In2SeS [P-6m2]
functional: PBE+D3(BJ)
average electron effective mass: 0.10 m₀

Li2TaVO6 [R3]
functional: optB88-vdW
remark: doubtful
average electron effective mass: 2.42 m₀

CdMnCl4, sheet, -2% uniaxial strain in its plane, at right angles to a shortest lattice vector
functional: DFT (PBE)
remark: doubtful
average electron effective mass: 1.85 m₀

Al3BN4 [P-43m], +2.4% biaxial strain in the (001) plane
functional: DFT (PBEsol)
average electron effective mass: 0.49 m₀

TaNbO5 [Pm], +1.5% biaxial strain in the (001) plane
functional: TPSS
remark: doubtful
average electron effective mass: 0.44 m₀

SrGa2As2 [P21/c], -3% biaxial strain in the (001) plane, other dimensions held
functional: DFT (PBEsol)
average electron effective mass: 0.29 m₀

Na2H3CO4F [P21/m]
functional: vdW-DF-cx
average electron effective mass: 0.60 m₀

ordered Mg0.5Cd0.5Te [P3m1], -1.5% biaxial strain in the (0001) plane
functional: WC
average electron effective mass: 0.11 m₀

HfSiO4 [P-3m1], at 2 GPa
functional: DFT (PBE)
average electron effective mass: 0.80 m₀

BaCuTeF [P4/nmm]
functional: DFT (PBEsol)
average electron effective mass: 0.33 m₀

Ag3ScF2Cl4 [I4/mmm]
functional: r2SCAN meta-GGA
average electron effective mass: 0.59 m₀

ordered In0.5Al1.5O3 [Cm]
functional: DFT (PBEsol)
average electron effective mass: 0.32 m₀